Calculated properties

Task: estimate the r2SCAN+rVV10 result for an unsupported 7-cation-layer (001) slab cleaved from ferroelectric o-ZrO2 (Pca21) (uncapped clean surfaces, c-axis polar, sides named for the polarization inherited from the bulk on cutting) (remark: not checked against measurements; the film left that phase as it relaxed, and what it became depends on the search).
Answer: average M–O_2c bond length on the negative polar face 2.04 Å, ⟨q_Bader⟩ of O bound to 2 cations at the P− face -1.28 e, average M–O_3c bond length on the negative polar face 2.07 Å, ⟨q_Bader⟩ of O bound to 3 cations at the P− face -1.29 e, average M–O_4c bond length on the negative polar face 2.25 Å and ⟨q_Bader⟩ of O bound to 4 cations at the P− face -1.37 e